Simulation summary

According to DFT-HSE06, a neutral V_Se center (site 1 of 4) in niobium tungsten molybdenum selenide NbWMo2Se8 (Imm2) (simulation box of 24 atoms) (remark: doubtful: the average over energy may be far from the value at the Fermi level itself, and can even change the other way) has an electronic DOS in a window of about ±0.4 eV centered on the Fermi energy of 0.076 states/eV per atom.
At the r2SCAN+D3(BJ) level, CaLa2Zn intermetallic (Immm) shows a V/N of 30.6 Å³/atom.
According to DFT-PBEsol, a (100) film of LaSnO (about 10 Å thick (on the ordered crystal's own axes), with Lu for the outermost La) has a vacuum work function of 3.44 eV.
According to DFT-r2SCAN, a Sc_Hf center (6-fold site) in Hf2Rh intermetallic (Fd-3m) (1 out of 16) has a lattice parameter along the a axis of 12.30 Å, a ⟨dNN⟩ (dopant site, 6-fold coordination) of 2.798 Å and a ΔV_atom/V_atom of -0.156 %.
At the DFT-HSE06 level, a neutral V vacancy (site 2 of 5) in V14MoIr (P4/mmm) (32-atom cell) shows an electronic DOS in a window of about ±0.4 eV centered on the Fermi energy of 0.936 states/eV per atom.
At the DFT-r2SCAN level, VMnAl2 intermetallic (P4/mmm) shows an electronic DOS in a window of about ±0.4 eV centered on the Fermi energy of 0.572 states/eV per atom, a spin polarisation in the vicinity of the Fermi level of -20.68 % and a max. atomic spin moment ms of 3.166 μ_B.
According to DFT-r2SCAN, a neutral V_Cd center (site 3 of 3) in Cd3Hg3S5Se (P1) (simulation box of 36 atoms) has an average displacement of first-nearest-neighbor atoms away from the defect site of -0.120 Å and a largest atomic shift in the host crystal of 0.188 Å.
According to DFT-PBEsol, SnPb2TeO4Br2 (Amm2) has an electron band mass of 0.32 m₀.
At the PET-OMat-S (machine-learned potential) level, Sc6P2As3Sb (C2/m) shows a V/N of 20.8 Å³/atom.
According to DFT-r2SCAN, a neutral B_i center in IrRh intermetallic (P4/mmm) (simulation box of 32 atoms) has a largest atomic shift in the host crystal of 0.128 Å.
At the DFT (LDA) level, the (100) surface of lithium strontium ruthenium oxide LiSr2RuO6 (I4/m) (8.2 Å thick film) shows a net magnetic moment μ of 0.07 μ_B/atom.
At the TASK level, AlGa4NP4 (P1) shows a mh* (harmonic average over directions) of 0.357 m₀.
At the DFT-PBEsol level, a substitutional vanadium impurity at the Nb site in tantalum niobium molybdenum carbide Ta5Nb2MoC8 (C2/m) (1 out of 4) shows a substitution energy E_sub of 0.45 eV.
At the DFT-PBEsol level, ordered Sn0.5Ge0.1875Si0.3125 (Pm) shows an electronic DOS in a window of about ±0.4 eV centered on the Fermi energy of 0.132 states/eV per atom.
According to DFT-PBEsol, a neutral V_Ag center in AgIn2 intermetallic (Fm-3m) (simulation box of 24 atoms) (remark: doubtful) has an electronic DOS in a window of about ±0.4 eV centered on the Fermi energy of 0.364 states/eV per atom.
According to DFT-r2SCAN, a neutral Sc vacancy (site 1 of 2) in Sc2S (P63mc) (24-atom cell) has an electronic DOS in a window of about ±0.4 eV centered on the Fermi energy of 0.851 states/eV per atom.